Simulation summary

inverse Heusler Fe₂CoGa
functional: HSE06
remark: doubtful: the k-mesh, or the interpolation on it, may be too coarse
lowest optical phonon frequency at Γ (imaginary shown as negative): 117.4 cm-1

Si₅C₂Ge₃ [Cm]
functional: PBEsol
lowest optical phonon frequency at Γ (imaginary shown as negative): 83.27 cm-1